Simulation summary

Calculations on randomly placed S atoms on Al sites in NiAl (space group Pm-3m) (11.8 per 100 lattice sites, or 24% of the Al sites) with DFT-PBEsol (remark: the lattice partly rebuilt itself on relaxing; not fully relaxed) yield a density of 5.91 g/cm³ and a volume change from the perfect crystal with as many sites (uncertain by 0.5 points or more) of 4.6 %.